1. trigonal Hf2Zr2TaS10 in P-3m1, point defect V_S (q = 0) (site 1 of 5), simulation box of 45 atoms: HSEsol density of states within about 0.4 eV of the Fermi level 0.277 states/eV per atom
2. orthorhombic ZnRu7Si8 in Cmmm, intermediate defect pair: PBEsol density of states within about 0.4 eV of the Fermi level 0.254 states/eV per atom, interaction energy of the pair (negative for attraction) -0.117 eV
3. Ta2V3Sn in P63/mmc: r2SCAN+D3(BJ)-ATM density of states within about 0.4 eV of the Fermi level 1.077 states/eV per atom
4. Ir3PtGe4 in Pm: vdW-DF-C09 density of states within about 0.4 eV of the Fermi level 0.370 states/eV per atom
5. monoclinic CaAu6Zn6 in C2/m: r²SCAN density of states within about 0.4 eV of the Fermi level 0.276 states/eV per atom
6. monoclinic MnFePt2Ni4 in C2/m, point defect Al_Fe, substituted fraction x = 1/4: PBEsol (remark: doubtful: it relaxed to a cell whose proportions differ from the given one's by over 8%) density of states within about 0.4 eV of the Fermi level 1.312 states/eV per atom, spin polarisation near the Fermi level -23.72 %, net spin moment of the cell 31.26 μB, largest spin moment on one atom 3.172 μB
7. tetragonal WPd12In3 in P4/mmm, point defect V_Pd (q = 0) (site 3 of 5), simulation box of 32 atoms: rMS-RPBEl density of states within about 0.4 eV of the Fermi level 0.516 states/eV per atom
8. tetragonal Ru4Cu3Al7 in P4/mmm, point defect Ga_Al (site 3 of 4), 14.3% Ga doping: r²SCAN density of states within about 0.4 eV of the Fermi level 0.325 states/eV per atom
9. Mg3Ag7Ga2 in I4/mmm, neutral Mg vacancy (12-fold site), 24-atom cell: PBEsol density of states within about 0.4 eV of the Fermi level 0.290 states/eV per atom
10. trigonal Ta5NbAs3P3 in P3m1, point defect B_P (site 1 of 3), substituted fraction x = 1/9: HSE06 density of states within about 0.4 eV of the Fermi level 0.243 states/eV per atom
11. trigonal ordered Hf0.5Ti0.5N in P-3m1: TPSS density of states within about 0.4 eV of the Fermi level 0.358 states/eV per atom
12. tetragonal Ti3Ir4In in P4/mmm, point defect Pb_In, substituted fraction x = 1/4: r²SCAN density of states within about 0.4 eV of the Fermi level 0.613 states/eV per atom
13. L12 Cu3Al: vdW-DF3-opt2 density of states within about 0.4 eV of the Fermi level 0.298 states/eV per atom
14. NiAg3In6 in P3m1, neutral In vacancy (next to 2 Ag, 6 In and 3 Ni), 30-atom cell: PBEsol density of states within about 0.4 eV of the Fermi level 0.315 states/eV per atom
15. Ca2TaIr4Si3 in P-4m2, neutral Si vacancy (4-fold site), 30-atom cell: TM density of states within about 0.4 eV of the Fermi level 0.439 states/eV per atom
16. rhombohedral Fe6CoGe in R-3m, point defect Ge_Co (q = 0), simulation box of 32 atoms: PBEsol density of states within about 0.4 eV of the Fermi level 0.850 states/eV per atom, spin polarisation near the Fermi level -19.88 %, largest spin moment on one atom 2.445 μB
17. monoclinic Ti2B3 in C2/c, point defect C_B (site 3 of 3), substituted fraction x = 1/30: HSE12 density of states within about 0.4 eV of the Fermi level 0.182 states/eV per atom
18. tetragonal ordered LaGa0.8Al0.2 in P4/mmm, point defect V_Ga (q = 0) (site 1 of 2), simulation box of 40 atoms: r²SCAN density of states within about 0.4 eV of the Fermi level 0.644 states/eV per atom
19. rhombohedral Zr2VCo3 in R-3m: r²SCAN density of states within about 0.4 eV of the Fermi level 0.899 states/eV per atom, shear modulus (Hill average) 83.21 GPa, Young's modulus (Hill average) 217.4 GPa, elastic constant C11 335.9 GPa, elastic constant C12 91.83 GPa, elastic constant C13 124.8 GPa
20. Sr5Ir3O12 in P-62m, Ru substituting for Ir, 1 in 6: HSE06 (remark: doubtful: the cells may be in different spin or electronic states, so their differences needn't come from the stated change) density of states within about 0.4 eV of the Fermi level 0.074 states/eV per atom
21. rhombohedral Sr3ZnN in R-3m, point defect Al_Zn, substituted fraction x = 1/7: PBEsol density of states within about 0.4 eV of the Fermi level 0.774 states/eV per atom
22. orthorhombic MnFeAl12 in Amm2, point defect V_Al (q = 0) (next to 9 Al and 2 Mn), simulation box of 28 atoms: PBEsol density of states within about 0.4 eV of the Fermi level 0.406 states/eV per atom, spin polarisation near the Fermi level -5.69 %, net spin moment of the cell 0.559 μB, largest spin moment on one atom 0.371 μB
23. cubic SrPd4Ag in F-43m, point defect Ba_Sr, substituted fraction x = 1/4: LDA density of states within about 0.4 eV of the Fermi level 0.641 states/eV per atom
24. trigonal ordered Mg0.5Cd1.5Cu3Ga in P3m1: r2SCAN+D4 density of states within about 0.4 eV of the Fermi level 0.195 states/eV per atom
25. cubic K3WS4 in I-43m, point defect V_K (q = 0), simulation box of 32 atoms: optB88-vdW density of states within about 0.4 eV of the Fermi level 0.495 states/eV per atom
26. tetragonal ZrRhAl2 in P4/mmm, point defect In_Al, substituted fraction x = 1/16: HSE06 density of states within about 0.4 eV of the Fermi level 0.443 states/eV per atom
27. La8Rh5Ag in I-4, Pd substituting for Rh (site 2 of 2), 1 in 10: r2SCAN+SOC density of states within about 0.4 eV of the Fermi level 0.680 states/eV per atom
28. D022 VAl3 in I4/mmm: r2SCAN-L (remark: doubtful: the average over energy may be far from the value at the Fermi level itself, and can even change the other way) density of states within about 0.4 eV of the Fermi level 0.272 states/eV per atom
29. tetragonal AuAg2 in I4/mmm, point defect Pd_Ag, substituted fraction x = 1/18: HSE06 (remark: doubtful) density of states within about 0.4 eV of the Fermi level 0.217 states/eV per atom
30. CaPdZn11 in P-1: HSE06 density of states within about 0.4 eV of the Fermi level 0.279 states/eV per atom
31. monoclinic Mg6ZnGa in C2/m: mBEEF density of states within about 0.4 eV of the Fermi level 0.375 states/eV per atom
32. tetragonal Ba2CoAgN in P4/mmm, point defect B_N, substituted fraction x = 1/6: r²SCAN density of states within about 0.4 eV of the Fermi level 0.521 states/eV per atom